DFT (r2SCAN) predicts that Os_N in niobium nitride Nb4N3 (I4/mmm) (lowest-energy inequivalent site) has an Os Bader charge of -1.70 e, a local magnetic moment on Os of 0 Bohr magnetons, a trace of the relaxation volume tensor of 18.7 Å3 and a d_min(Os-Nb) of 2.40 angstrom.
DFT (r2SCAN) gives Os migration by the vacancy mechanism in Ti3SiC2 (P63/mmc) (on Si's site, paired with a vacancy of Si) a Bader atomic charge of osmium in the transition-state configuration of -1.67 e, an Os magnetic moment at the saddle point of 0 Bohr magnetons, a saddle-point relaxation volume of 1.3 Å3, a closest Os-Ti contact in the saddle-point configuration of 2.40 angstrom and a closest Os-Si contact in the saddle-point configuration of 2.49 angstrom.
DFT (r2SCAN) gives Os on W's site in W (Im-3m) an Os Bader charge of -1.16 e, a local magnetic moment on Os of 0 Bohr magnetons, a trace of the relaxation volume tensor of -1.7 Å3 and a d_min(Os-W) of 2.75 angstrom.
DFT (r2SCAN) predicts that osmium interstitial migration in Ni2Si (dinickel silicide) (Pnma) (lattice constants ordered as b < a < c) has a Bader atomic charge of osmium in the transition-state configuration of -1.23 e, an Os magnetic moment at the saddle point of 0 Bohr magnetons, a saddle-point relaxation volume of 26.2 Å3, a closest Os-Si contact in the saddle-point configuration of 2.21 angstrom and a closest Os-Ni contact in the saddle-point configuration of 2.26 angstrom.